WPdPt6 [P4/mmm] was studied in r2SCAN, where its interband contribution to ε2 at 0.5 eV equals 97, its interband contribution to ε2 at 0.75 eV equals 68, its interband contribution to ε2 at 1 eV equals 65, its interband contribution to ε2 at 1.25 eV equals 72, its interband contribution to ε2 at 1.5 eV equals 75 and its interband contribution to ε2 at 2 eV equals 36.
YbBeH4 [C2/c] was studied in r2SCAN, where its interband contribution to ε2 at 0.5 eV equals 10, its interband contribution to ε2 at 0.75 eV equals 12, its interband contribution to ε2 at 1 eV equals 7.4, its interband contribution to ε2 at 1.25 eV equals 5.0, its interband contribution to ε2 at 1.5 eV equals 4.0 and its interband contribution to ε2 at 2 eV equals 2.8.
orthorhombic AlCuPd3 [Cmcm, No. 63] was studied in r2SCAN, where its interband contribution to ε2 at 3 eV equals 9.1 and its interband contribution to ε2 at 5 eV equals 4.8.
FeNiP [P4/nmm] was studied in r2SCAN, where its interband contribution to ε2 at 3 eV equals 17 and its interband contribution to ε2 at 5 eV equals 8.5.